{"formula": "YBaS2", "sg": "R-3m, no. 166", "xc": "r²SCAN+rVV10", "volume-normalized absorption cross section of a small nanosphere in water (400–700 nm) [μm²/μm³]": 9.7, "volume-normalized absorption cross section of a small nanosphere in water (700–1350 nm) [μm²/μm³]": 43}
{"formula": "Au2YGe", "sg": "Cmcm, no. 63", "xc": "r2SCAN meta-GGA", "volume-normalized absorption cross section of a small nanosphere in water (400–700 nm) [μm²/μm³]": 12, "volume-normalized absorption cross section of a small nanosphere in water (700–1350 nm) [μm²/μm³]": 5.4}
{"formula": "CuAg2Au2Zn", "sg": "Pmc21", "xc": "r2SCAN meta-GGA", "volume-normalized absorption cross section of a small nanosphere in water (400–700 nm) [μm²/μm³]": 28, "volume-normalized absorption cross section of a small nanosphere in water (700–1350 nm) [μm²/μm³]": 1.2}
{"formula": "Zr2CrZn", "sg": "P4/mmm", "xc": "r2SCAN meta-GGA", "volume-normalized absorption cross section of a small nanosphere in water (400–700 nm) [μm²/μm³]": 13, "volume-normalized absorption cross section of a small nanosphere in water (700–1350 nm) [μm²/μm³]": 4.6}
{"formula": "YPd4Pt", "sg": "C2/m", "xc": "r2SCAN meta-GGA", "volume-normalized absorption cross section of a small nanosphere in water (400–700 nm) [μm²/μm³]": 17, "volume-normalized absorption cross section of a small nanosphere in water (700–1350 nm) [μm²/μm³]": 4.8}
{"formula": "ZrTiAu4", "sg": "P4/mmm", "xc": "r2SCAN meta-GGA", "volume-normalized absorption cross section of a small nanosphere in water (400–700 nm) [μm²/μm³]": 14, "volume-normalized absorption cross section of a small nanosphere in water (700–1350 nm) [μm²/μm³]": 4.5}
{"formula": "RuThSi3", "sg": "I4mm, no. 107", "xc": "r2SCAN meta-GGA", "volume-normalized absorption cross section of a small nanosphere in water (400–700 nm) [μm²/μm³]": 11, "volume-normalized absorption cross section of a small nanosphere in water (700–1350 nm) [μm²/μm³]": 4.1}
{"formula": "Mg8InGa5", "sg": "I-4", "xc": "r2SCAN meta-GGA", "volume-normalized absorption cross section of a small nanosphere in water (400–700 nm) [μm²/μm³]": 7.2, "volume-normalized absorption cross section of a small nanosphere in water (700–1350 nm) [μm²/μm³]": 1.7}